Computed values

With r2SCAN, we obtain for LaYMgGa (F-43m) a reflection dip wavelength λ_dip of 420 nm and a R_min at the reflectivity dip of 56 %. Calculations on Ni3PdGe4 (Pm) with r2SCAN yield an enthalpy of formation of -0.28 eV atom⁻¹.